Calculated properties

β-Ga2O3 (C2/m) with substitutional Ce_Ga at a concentration of 1.6×10²¹ cm⁻³ (4.17% of Ga sites), charge-neutral periodic doping, site bonded to 6 oxygen atoms, cell fixed to the undoped r2SCAN lattice, dopant site symmetry m, no spin-orbit interaction
functional: DFT (r2SCAN)
remark: not checked against measurements; dopant states pin the Fermi level, so the carrier count is an estimate
mean energy of the minority-spin Ce f level in the conduction band (above the valence band edge): 5.57 eV
bottom of the minority-spin Ce f level in the conduction band (above the valence band edge): 5.22 eV
top of the minority-spin Ce f level in the conduction band (above the valence band edge): 6.36 eV
filling of the minority-spin Ce f level in the conduction band: 0.0 %
share on Ce of the minority-spin Ce f level in the conduction band: 84 %

gas-phase dissociation WF6(PMe3) → WF6 + PMe3
functional: B2GP-PLYP-D3(BJ)//ωB97X-D3(BJ)
remark: not checked against measurements
dissociation energy at 0 K: 0.71 eV

β-Si3N4(0001) (6.0 NH2/nm², 6.0 NH/nm²), N atom (in C5H15N2Si; bonded to 2 C and Si; one of 2 alike) of the adsorbed product of the step N-H* + SiMe2(NMe2)2 → N-SiMe(NMe2)2* + CH4, 0.67 nm⁻² coverage
functional: r²SCAN ΔSCF on r²SCAN+rVV10 geometries
remark: not checked against measurements; the product may have lower forms
N 1s photoemission peak shift on the binding-energy scale, taking N coordinated to 2 C and one Si in vapor-phase SiMe2(NMe2)2 as zero: -1.16 eV
initial-state component of the N 1s chemical shift with respect to N with one Si and 2 C neighbours in bis(dimethylamino)dimethylsilane vapour: -0.31 eV
final-state contribution to the N 1s binding-energy shift relative to N bonded to 2 C and Si in gas-phase SiMe2(NMe2)2: -0.85 eV

aqueous cleavage of the Si-Si bond of Si(OH)-Si across the dimer of a nine-atom cage cut from Si(100) and capped with H (a cluster model of silicon) by F⁻, with 3 extra explicit water molecules and 1 M etchant, via an associative route
functional: r²SCAN-D4/SMD//B3LYP-D4
remark: this method missed its lab check; the change with temperature is unreliable
log10 of the per-bond transition state theory rate in s⁻¹ at 80 °C in 1 M etchant: 1.0

beta-Ga2O3 (No. 12), Mg–H complex (Mg_Ga–H_i), charge 0, at a 6-fold site of Ga, C1 symmetry, local vibrational mode: the highest of 2, mainly a stretch of O-H
functional: DFT (r2SCAN)
remark: rough, as the stretch pulls hard on its neighbours
harmonic wavenumber: 3460 cm⁻¹
harmonic frequency with the defect's H replaced by D: 2518 cm⁻¹
harmonic vibrational frequency with ¹⁸O substituted for ¹⁶O at an O site 0.98 Å from the defect H atom: 3449 cm⁻¹

wurtzite-type GaN with scandium substituted on 16.7% of the cation sites, (0001) thin film under -3% biaxial strain, one quasirandom Ga40Sc8N48 supercell
functional: r²SCAN+rVV10
Ga effective coordination number: 4.0
average bond length lav of Ga: 1.926 Å
Sc effective coordination number: 4.0
average bond length lav of Sc: 2.042 Å
N effective coordination number: 3.9
average bond length lav of N: 1.940 Å

gaseous LaEtCl2, name: dichloro(ethyl)lanthanum
functional: ωB97M-V without VV10//ωB97X-D3(BJ)
net dipole moment: 4.17 D

Zr4Al3 (No. 191), O at an interstitial site (O_i)
functional: r²SCAN + defect scattering theory
remark: not checked against measurements
average residual resistivity per at.% over crystal directions, dilute limit: 19.0 μΩ cm per at.%
a-axis residual resistivity per atomic percent in the dilute limit: 23.9 μΩ cm per at.%
residual resistivity increase per at.% of defects along [001], dilute limit: 9.25 μΩ cm per at.%

clean TiN(100) slab, Cl atom (bonded to Si, and to Ti of the surface; Cl-Si 2.47 Å, Cl-surface Ti 2.43 Å; one of 3 alike) of intact adsorbed Si2Cl6, 0.86 nm⁻² coverage
functional: PBEsol ΔSCF on r²SCAN+rVV10 geometries
remark: its lab check passed, but had no case like this; partly dissociated, with a bond stretched by over 18%
Cl 2p3/2 core-level binding energy (CLBE, Fermi-level reference, aligned to one measured peak): 198.48 eV

AlCl2F adsorbed on IrAl(110) exposing both Al and Ir atoms
functional: detailed balance with unit sticking on RPBE//rev-vdW-DF2
remark: the same calculation in rev-vdW-DF2 missed its lab check on binding energies
lg(k_des/s⁻¹) at T = 200 °C: 4.1
lg(k_des/s⁻¹) at T = 300 °C: 6.4
lg(k_des/s⁻¹) at T = 400 °C: 7.9

otherwise H-covered Si(110), band of the antisymmetric Ge-H stretch of GeH3 bonded to Si (one mode per cell) at the reacting site after the step GeH4(g) → GeH3* + H* (at two bonded surface atoms (bare Si and bare Si)), 1.3 nm² cell
functional: DFT (PBEsol)
remark: not checked against measurements; the product may have lower forms
infrared intensity per cell for polarization perpendicular to the surface: 1.0 km/mol

single K atom on freestanding 1H-MoSe2 monolayer with an Se divacancy formed by removing the top and bottom Se atoms of one column
functional: RPBE on r²SCAN+rVV10 geometries
remark: not checked against measurements; the highest hop lies on one face, not in the crossing; assumes that the spin changes freely
out-of-plane migration barrier through the layer from the landing site: 5.33 eV

a shorted capacitor of polar (Pca21) Hf0.5Zr0.5O2 (001) between Nb-ended NbN(111) electrodes, 8 cation planes thick, ordered alloy, rock-salt NbN strained to fit the film, abrupt single-domain model, polarization counted from cubic fluorite
functional: HSE06 band edges on the r²SCAN+rVV10 line-up
remark: this method missed its lab check; an electrode reconstructed
Φn (P pointing away from the interface): 1.39 eV
electron injection barrier at the electrode to which the polarization points: 0.74 eV
hole barrier height for polarization directed away from the interface: 4.36 eV
hole Schottky barrier height with polarization pointing toward the interface: 5.01 eV

wurtzite-type AlN with boron substituted on 4.17% of the cation sites, (0001) film, biaxial strain ε = -3%, one Al46B2N48 quasirandom cell, no domain walls
functional: r²SCAN+rVV10
remark: this method missed its lab check
d33,f (clamped film, out-of-plane): 1.93 pm/V

reaction RuF5* + Si* → RuF4* + SiF* on Ru/Si-terminated CsCl-type RuSi(110)
functional: optB88-vdW//rev-vdW-DF2
remark: this method puts whole depositions too far uphill
ΔE_rxn (species adsorbed separately): -1.57 eV

gas-phase ion-pair formation e⁻ + S(OH)(OiPr) → S(OiPr)⁺ + OH⁻ + e⁻
functional: B2GP-PLYP-D3(BJ)//ωB97X-D3(BJ)
remark: not checked against measurements
thermochemical onset at 0 K: 9.57 eV

CH3CHCH3/C54-TiSi2(131) (Si/Ti-terminated, axis convention a < b < c)
functional: r²SCAN+rVV10//rev-vdW-DF2
remark: the same calculation in rev-vdW-DF2 missed its lab check
formation energy relative to CH4(g) and H2(g): 1.29 eV

wurtzite GaN with Ca on 25% of the cation sites and Hf on 25% of the cation sites, stress-free, one quasi-random Ga24Ca12Hf12N48 cell
functional: r²SCAN+rVV10
(Z*11 + Z*22)/2 of Ga, mean, with axis 3 along c: 2.77 e
average cc component of the Born effective charge tensor of Ga: 2.84 e
(Z*11 + Z*22)/2 of Ca, mean, with axis 3 along c: 2.19 e
average cc component of the Born effective charge tensor of Ca: 2.29 e
(Z*11 + Z*22)/2 of Hf, mean, with axis 3 along c: 3.45 e
average cc component of the Born effective charge tensor of Hf: 3.76 e

sliding vdW homobilayer of InSe (0° twist, initial stacking AbbA BccB, final stacking AbbA CaaC), at 8 GPa vertical pressure, sites listed from the bottom up, capitals for anions
functional: optB86b-vdW
remark: not checked against measurements; sensitive to the choice of valence shells
sliding barrier ΔE: 114.71 meV per unit cell
barrier height per unit area along the sliding path: 8.188 meV Å⁻²
maximum interfacial shear stress between the sliding layers: 1887 MPa

(101) surface of α-cristobalite SiO2 with Si-CH3 groups at a coverage of 4.9 nm⁻², F atom (bonded to Si of the surface) of reacted XeF2 (split into CH3FXe (with CH3 from the slab, with no bond to the surface) and F (on Si)), 0.61 nm⁻² coverage
functional: r²SCAN+rVV10
remark: other products may be lower
interatomic distance of the F-Si bond (adsorbate to substrate): 1.59 Å
Δz above the uppermost heavy atom of the adsorbate-free surface: -0.8 Å

WO2Cl on W(110)
functional: detailed balance with unit sticking on RPBE//rev-vdW-DF2
remark: the same calculation in rev-vdW-DF2 missed its lab check on binding energies
lg(k_des/s⁻¹) at T = 200 °C: -22.5
lg(k_des/s⁻¹) at T = 300 °C: -15.4
lg(k_des/s⁻¹) at T = 400 °C: -10.4

amorphous ternary oxide containing gallium and zinc in a mole ratio of 5 to 1, Zn atom (bonded to 5 O; 3.56 Å from the defect) at an O vacancy (charge 0; the missing O was bonded to 2 Ga and 2 Zn; nearest metals Ga at 1.5 Å, Ga at 1.7 Å, Zn at 2.5 Å, Zn at 2.6 Å and Ga at 3.3 Å)
functional: HSE06 on r²SCAN geometries
remark: such values missed their lab check; a learned potential made the glass
⁶⁷Zn quadrupolar coupling constant C_Q: 23.7 MHz

Ge (Fd-3m), intrinsic stacking fault on (111), with 10×10²⁰ free holes per cm³
functional: LDA on r²SCAN geometries
remark: not checked against measurements
fault energy per unit area: 67.6 mJ/m²

adsorbed CHC on Ru(0001) with preadsorbed O at 9.8 atoms/nm², slab cell with a surface area of 1.02 nm²
functional: rev-vdW-DF2
smallest bond length between C of the adsorbate and Ru of the surface: 1.97 Å
intra-adsorbate C–C bond length: 1.35 Å
internal C-H bond length of the adsorbate: 1.09 Å